DFT results

| formula | symmetry | method | energy by which the lowest direct gap exceeds the band gap with the DD-r2SCANH functional [eV] |
|---|---|---|---|
| As2CuGa3Se2 | P-4m2 | DD-r²SCANH with spin-orbit coupling | 0.00 |
| ordered Mg0.5Hg0.5Se | I-42d | DD-r²SCANH with spin-orbit coupling | 0.00 |
| Hf7O16Sr2 | R-3 | DD-r²SCANH with spin-orbit coupling | 0.23 |